Computed values

Crystal, Space group, Theory, Result
TcOF₃, P2₁2₁2₁, DFT (r2SCAN), largest local spin moment inside an integration sphere 1.00 μ_B; stabilization energy of the best altermagnetic state over the best competing magnetic state -122 meV per magnetic atom
Mn₄Ni₁₅Pd, P4/mmm, DFT (r2SCAN), magnetic moment per atom 1.3 Bohr magnetons per atom
Pd₅ZnAl₂, I4/mmm, DFT (r2SCAN), volume-normalised absorption cross-section of a small spherical particle in water over 400–700 nm 24 μm²/μm³; volume-normalised absorption cross-section of a small spherical particle in water over 700–1350 nm 5.1 μm²/μm³
RuIrCu, P4/nmm, DFT (r2SCAN), elastic modulus c11 516 GPa; elastic modulus c12 144 GPa; elastic modulus c13 192 GPa; elastic modulus c33 323 GPa; elastic modulus c44 161 GPa; elastic modulus c66 144 GPa